First-principles data

formula & case & method & remark & distance between Co and its nearest neighbor Al in the +1 charge state [Å] \\
\hline
luzonite Ga₃AlAs₄ & Co interstitial, ordered phase of the alloy & hybrid DFT (HSE06) & this charge state isn't settled & 2.55 \\